zinc-blende SiC, Si vacancy defect neighboring a C vacancy defect, 3C structure, spin-1/2 center with net charge -1 and roughly Cs symmetry | r2SCAN on HSE06 geometries | summed spin population Σρ(C): 0.98 electrons | summed spin population Σρ(Si): 0.01 electrons